Atomic hydrogen adsorbed on the (110) surface of RuAl (space group Pm3̄m) (bulk-terminated stepped (5 4 1̄) surface, step edge along [11̄1], terrace width 10.9 Å, one H per 10.3 Å of step length, step site coordinated to 1 Ru at the foot of the step and 1 Ru at the step edge) was studied in GGA-PBEsol (remark: not checked against measurements), where its E − E(most stable terrace site) equals 0.14 eV.
Within GGA-PBEsol, adsorbed atomic Br on the (111) surface of Cu (space group Fm-3m) (unreconstructed, with the B step (close-packed, with a triangular microfacet), on the vicinal (332) surface with terraces 11.7 Å wide, one Br per 7.6 Å of step, with Br at the step, bonded to 2 Cu of the step's edge) (remark: not checked against measurements) is found to have an E − E(most stable terrace site) of -0.22 eV.